Computed values

Compound	Symmetry	Case	Functional	Remark	net spin moment [μB per atom]
Sr₂CaRuO₆	#87	-0.8% isotropic strain within the (001) plane	HSE12s	-	0.20
Mn₄FeCo₃	#47	-	PBEsol	-	1.87
Fe₂Ir₄Pt₃	#12	in the Fe₂Ir₄Ni₃ lattice	HISS	-	0.94
Rb2CuNiCl6	P-3m1	+2% biaxial strain in the (0001) plane, other dimensions held	PBEsol	-	0.20
CrMnPt₆	#123	+2% equibiaxial strain in (110), other strain components zero	PBEsol	-	0.85
Mg₂GdNi₉	#166	-	MS-B86bl	doubtful	0.83
Sr₂CoPd₃Al₄	#115	in the Sr₂CoPd₃Ga₄ lattice	MS-PBEl	-	0.07
CrMoSi₂C₄	#156	in the NbMoSi₂C₄ lattice	MS-PBEl	-	0.21
FeRhPt	I4mm	+3.6% shear strain between [001] and [100]	r2SCAN	not the ground state	1.50
Gd₂Rh₃Al	#166	2.5 GPa	HSE06	-	2.37
V₄ZrS₁₀	#164	-3% isotropic strain within the (0001) plane	HSE06	-	0.27
CoNi3Al2	P4mm	-	LDA (VWN)	-	0.07
NpPd₂Si₂	#139	+3.6% equibiaxial strain in (110), other strain components zero	PBEsol+SOC	not the ground state	0.68
Fe₂Pt₂Ni₃	#65	[100] axis strained uniaxially by +0.5%	PBEsol	-	1.15
VNi₂S₆	#12	-	HSE06	-	0.11
VSe₂ (vanadium diselenide)	#186	-	LDA	-	0.18
Mn₂Au₅	#12	ferromagnetic configuration	LDA	-	1.15
Ru₂Co₃Ag₃	#25	-	HSE12	-	1.28
Nb₈AlCo₃Mo₄	#221	-	r2SCAN	-	0.22
BaCoSeSO₈	#8	↑↑↓ spin order	BEEF-vdW	-	0.08
NpNi2Si2	I4/mmm	+2.25% biaxial strain in the (110) plane	PBEsol	doubtful	0.00
Zr₂TiCrS₈	#164	-	rev-vdW-DF2	-	0.18
CaLa₂RhO₆	#148	-2.25% equibiaxial strain in (0001), other strain components zero	r2SCAN	-	0.10
Ni₂Co₃Ru₅	#38	Amm2-ordered, unlike-pair fraction 30%	PBEsol	-	0.53
TiCo₄Al₃	#139	3 GPa	r2SCAN	-	0.17
WIr₂Co	#40	-	PBEsol	-	0.05
FeNi₇B₄	#35	applied [001]–[010] shear of +1.5%	AM05	-	0.15
CrPd₂Ag	#123	16 GPa	HSE06	-	0.96
ScMnPt₂	#123	-	r2SCAN	-	0.99
PtFe₆Ni₇	#123	3 GPa	BEEF-vdW	-	1.46
CoNiCuAl	P4mm	-	PBEsol	-	0.43
SrMoF₆	#148	-	vdW-DF-C09	-	0.25